Compound	Space group	Method	Volume [A^3/atom]
LuY6SbSe7	F-43m	r²SCAN	26.2
Ba3LaAlGeO8	P21	r²SCAN	16.0
As2 S2 Sc1	#166	rev-vdW-DF2	20.7
Sr2AlSn3	P3m1	r²SCAN	31.6